Calculated properties

r²SCAN+rVV10 run on silicon lanthanum oxynitride glass (Si0.72La0.28O1.471N0.26) (remark: a learned potential made the glass) finished: gravimetric density = 3.765 g/cc, E-modulus = 81.6 GPa, average cation coordination = 4.81, average bond length = 2.009 angstrom, E_form = -2.90 eV atom⁻¹
r²SCAN+rVV10 run on Ga0.29In0.29Sn0.29Zn0.13O1.58 glass (remark: a learned potential made the glass) finished: gravimetric density = 6.296 g/cc, E-modulus = 115 GPa, average cation coordination = 5.30, average bond length = 2.043 angstrom, E_form = -1.82 eV atom⁻¹
r2SCAN run on La0.61Nb0.39O1.89 glass (remark: a learned potential made the glass) finished: static relative permittivity = 23.7
r²SCAN+rVV10 run on silicon aluminum yttrium oxynitride glass (Si0.54Al0.24Y0.22O1.332N0.292) (remark: a learned potential made the glass) finished: gravimetric density = 3.277 g/cc, E-modulus = 106 GPa, average cation coordination = 4.52, average bond length = 1.892 angstrom, E_form = -2.84 eV atom⁻¹
r²SCAN with HSE06's shift run on Hf0.43La0.39Ti0.18O1.8 glass (remark: a learned potential made the glass) finished: computed Tauc optical gap = 4.64 eV, refractive index at 633 nm = 2.098
r2SCAN run on HfSiOx glass (Hf:Si = 86:14) (remark: a learned potential made the glass) finished: static relative permittivity = 15.9
r2SCAN run on silicon aluminum oxynitride glass (Si0.79Al0.21O0.583N0.875) (remark: a learned potential made the glass) finished: static relative permittivity = 7.47
r2SCAN run on Zn0.65Ge0.25W0.1O1.45 glass (remark: a learned potential made the glass) finished: static relative permittivity = 10.9
r²SCAN+rVV10 run on amorphous Ge5Se53Te42 (remark: a learned potential made the glass) finished: gravimetric density = 5.036 g/cc, E-modulus = 16.2 GPa, average atomic coordination = 2.23, average bond length = 2.574 angstrom, E_form = 0.0610 eV atom⁻¹
r²SCAN with HSE06's shift run on Se0.39Te0.36Ge0.25 glass (remark: a learned potential made the glass) finished: refractive index at 1550 nm = 3.127
r²SCAN with HSE06's shift run on Se0.48Te0.47Sb0.05 glass (remark: a learned potential made the glass) finished: refractive index at 1550 nm = 4.239
r2SCAN run on amorphous Si oxynitride with 60% N (remark: a learned potential made the glass) finished: static relative permittivity = 6.17